Simulation summary

[DFT-r2SCAN] low-density a-InGaZnO4 model with ρ = 5.53 g·cm⁻³, Ga atom (bonded to 5 O; 2.42 Å from the defect) at two interstitial H from a split H2 (charge 0; as one H on metal and a hydroxyl; the metals nearest to either H are Zn at 1.6 Å, Ga at 2.4 Å, Zn at 2.5 Å, Ga at 2.6 Å and Zn at 2.7 Å) (remark: not checked against measurements; a learned potential made the glass; with the core hole its sign may differ): initial-state Ga 1s binding energy relative to the average for gallium in the defect-free film = -0.10 eV, initial-state gallium 1s core-electron binding energy minus that of the same atom without the defect = 0.55 eV
[DFT-HSE06] beta-Ga2O3, Mg–In complex (Mg_Ga–In_Ga), charge +1, spin 1, on the Ga site with 6 O at a mean 2.00 Å and the Ga site with 6 O at a mean 2.00 Å, about C1 symmetry, nucleus: Ga with 4 O at 1.81 to 1.91 Å, 3.65 Å from the atom with the most spin: CQ(⁶⁹Ga) = 32.4 MHz, quadrupolar asymmetry parameter ηQ = 0.22, atomic spin population (Voronoi partitioning) = -0.005 electrons, spin-up minus spin-down s occupation in the atom's PAW sphere = -0.005 electrons, Np↑ − Np↓ in the atom's PAW sphere = -0.010 electrons, atomic d spin population ρd (PAW sphere) = 0.006 electrons
[RPBE] interfacial Al in the Mo(110)/N-TaN(0001) coincidence interface (N-terminated TaN, WC structure type), 1 solute per 1.05 nm², 15:14 surface unit cell match, twist angle 0.4°, TaN strain 1.4% and -0.7% (remark: not checked against measurements; an idealized interface, with no sites tried inside the TaN): min E_seg vs. substitutional solute in bulk Mo (E_seg < 0: segregation favored) = -0.10 eV
[PBEsol on HSE06 geometries] α-quartz GeO2 in P3121, no. 152, N–Al complex (N_O–Al_Ge), charge 0, spin 1, about C1 symmetry, nucleus: O with 2 Ge at 1.73 to 1.74 Å, 2.68 Å from the atom with the most spin: ¹⁷O A_iso = -8.21 MHz, A_dip(¹⁷O) (A∥ = A_iso + 2A_dip) = -2.92 MHz, quadrupolar coupling constant χ of oxygen-17 = -7.13 MHz, atomic spin population (Voronoi partitioning) = 0.039 electrons
[HSE06 on r²SCAN geometries] a-InGaZnO (In:Ga:Zn = 1:3:6), O atom (bonded to 2 Ga and 2 Zn; 2.96 Å from the defect) at interstitial H (charge +1; as a hydroxyl; nearest metals Zn at 2.3 Å, Zn at 2.4 Å, Zn at 2.5 Å, Ga at 2.8 Å and Zn at 2.8 Å) (remark: such values missed their lab check; a learned potential made the glass): ¹⁷O NMR quadrupolar coupling parameter C_Q = -2.55 MHz
[TASK on r²SCAN+rVV10 geometries] 2H-MoS2 (space group P63/mmc) doped with 2.3×10²¹ cm⁻³ nitrogen occupying 6.25% of the sulfur sites, layered bulk crystal, periodic neutral dopants, pristine r2SCAN+rVV10 cell, no SOC (remark: not checked against measurements; its carriers are neither clearly free nor bound): energy of the conduction valley at K relative to the valley between Γ and K (undoped host) = -0.071 eV, change on doping in the energy of the conduction valley at K relative to the valley between Γ and K = -0.260 eV
[G0W0@ωB97X-D3(BJ)//ωB97X-D3(BJ)] gaseous TaCl4(OPh), name: tetrachloro(phenoxo)tantalum (remark: not checked against measurements): IE of occupied level 19, numbered from the top with degenerate levels merged = 18.2 eV, IE of occupied level 20, numbered from the top with degenerate levels merged = 20.1 eV, IE of occupied level 21, numbered from the top with degenerate levels merged = 20.4 eV, IE of occupied level 22, numbered from the top with degenerate levels merged = 23.6 eV, IE of occupied level 23, numbered from the top with degenerate levels merged = 24.1 eV, IE of occupied level 24, numbered from the top with degenerate levels merged = 24.3 eV
[DFT-PBEsol] diffusion of Cr along the (10-12)[1-210] symmetric tilt GB in hcp Ru (remark: the same calculation in r2SCAN missed its lab check): ΔE_seg (reference: most stable solute site in bulk Ru, negative = segregation favored) = -0.52 eV
[DFT-r2SCAN] orthorhombic ZrSi2 in Cmcm, no. 63, interstitial Mo (Mo_i) diffusion, cell edges c, a, b in order of increasing length: net Bader charge of the Mo atom in the transition state = -0.16 e, m_Mo at the TS = 0 Bohr magnetons, relaxation volume at the saddle point = 19.5 Å³, closest Mo-Si contact in the saddle-point configuration = 2.38 Å, closest Mo-Zr contact in the saddle-point configuration = 2.74 Å
[rev-vdW-DF2] dissociation of adsorbed SiH3CH3 into adsorbed CH3 and SiH3 on the Si-terminated (112) surface of tetragonal MoSi2 carrying 2.4 (CH3)3CN per nm², surface cell area 1.65 nm² (remark: a structure isn't fully relaxed; the barrier may be too low, as DFT didn't follow the whole path): carbon-silicon distance in the activated complex (bond being broken) = 2.59 Å, abs(ν_imag) at the TS, rigid slab = 379 cm⁻¹, Bader charge on the adsorbate in the transition state (net) = -0.35 e, zero-point energy contribution to the forward activation barrier = -0.09 eV
[a mean-field microkinetic model on optB88-vdW//rev-vdW-DF2 (worse than guessing on published processes)] AB-type thermal ALD of Rh on Rh(211) (A = [RhCl(CO)2]2, B = H2O), doses: 10 Pa for 2 s then 100 Pa for 10 s, with 5 s purges (remark: this model missed its lab check; every site acts as a step edge in the model; the model has no sink for the precursor's carbon, so any that stays limits growth; unlimited, CVD-like growth from an endless supply of gas): net Rh GPC at 300 °C = 78 atoms/nm², net Rh GPC at 400 °C = 2100 atoms/nm²
[r²SCAN with semicore states] amorphous indium-zinc oxide (1:2 In:Zn), O atom (bonded to 1 In and 3 Zn at 1.97 to 2.19 Å), quenched sample no. 3, free of defects (remark: such values missed their lab check; a learned potential made the glass): ¹⁷O NMR quadrupolar coupling parameter C_Q = -2.19 MHz